r2SCAN+rVV10 run on AlTeY2 (Cmcm) finished: mean Bader basin volume (Y) = 18.1 Å³, mean Bader basin volume (Al) = 32.1 Å³, mean Bader basin volume (Te) = 39.7 Å³
DFT-r2SCAN run on ordered RhSn0.25Ge0.75 (Pm) finished: mean Bader basin volume (Rh) = 17.2 Å³, mean Bader basin volume (Sn) = 16.8 Å³, mean Bader basin volume (Ge) = 14.3 Å³
r2SCAN+U run on CaO9W3 (P2_1/m) finished: mean Bader basin volume (Ca) = 12.0 Å³, mean Bader basin volume (W) = 9.4 Å³, mean Bader basin volume (O) = 13.6 Å³
DFT-r2SCAN run on YScCu4 (F-43m) finished: mean Bader basin volume (Y) = 15.3 Å³, mean Bader basin volume (Sc) = 12.1 Å³, mean Bader basin volume (Cu) = 16.9 Å³
DFT-r2SCAN run on Cr3GaMg2S8 (R-3m) finished: mean Bader basin volume (Mg) = 6.4 Å³, mean Bader basin volume (Ga) = 10.3 Å³, mean Bader basin volume (Cr) = 9.8 Å³, mean Bader basin volume (S) = 26.7 Å³
DFT-r2SCAN run on Pd7Pt2Sr3 (R-3m) finished: mean Bader basin volume (Sr) = 17.7 Å³, mean Bader basin volume (Pd) = 19.9 Å³, mean Bader basin volume (Pt) = 20.3 Å³
DFT-r2SCAN run on Fe6CoIr (Cmmm) finished: mean Bader basin volume (Fe) = 11.1 Å³, mean Bader basin volume (Co) = 11.9 Å³, mean Bader basin volume (Ir) = 18.5 Å³
DFT-r2SCAN run on Co3Ti2V (P4/mmm) finished: mean Bader basin volume (Ti) = 9.7 Å³, mean Bader basin volume (V) = 10.7 Å³, mean Bader basin volume (Co) = 15.8 Å³
DFT-r2SCAN run on ScMgB (R-3m) finished: mean Bader basin volume (Sc) = 13.2 Å³, mean Bader basin volume (Mg) = 25.3 Å³, mean Bader basin volume (B) = 11.8 Å³
r2SCAN+rVV10 run on SrBi2S4 (Cmcm) finished: mean Bader basin volume (Sr) = 19.2 Å³, mean Bader basin volume (Bi) = 21.6 Å³, mean Bader basin volume (S) = 29.9 Å³
r2SCAN+rVV10 run on Cs3O3Sb (P2_13) finished: mean Bader basin volume (Cs) = 35.1 Å³, mean Bader basin volume (Sb) = 28.5 Å³, mean Bader basin volume (O) = 17.7 Å³
DFT-r2SCAN run on NbPdAl (I4mm) finished: mean Bader basin volume (Nb) = 17.0 Å³, mean Bader basin volume (Pd) = 20.2 Å³, mean Bader basin volume (Al) = 9.3 Å³
DFT-r2SCAN run on YPd2Sn2 (P4/nmm) finished: mean Bader basin volume (Y) = 17.7 Å³, mean Bader basin volume (Pd) = 22.6 Å³, mean Bader basin volume (Sn) = 22.4 Å³
DFT-r2SCAN run on AlFeHfNi (F-43m) finished: mean Bader basin volume (Hf) = 13.0 Å³, mean Bader basin volume (Fe) = 16.8 Å³, mean Bader basin volume (Ni) = 16.9 Å³, mean Bader basin volume (Al) = 8.7 Å³
r2SCAN+rVV10 run on GdKTe4 (P4/nbm) finished: mean Bader basin volume (K) = 22.2 Å³, mean Bader basin volume (Gd) = 18.6 Å³, mean Bader basin volume (Te) = 40.5 Å³
r2SCAN+rVV10 run on BaIrSr2 (Cm) finished: mean Bader basin volume (Ba) = 43.0 Å³, mean Bader basin volume (Sr) = 42.3 Å³, mean Bader basin volume (Ir) = 49.3 Å³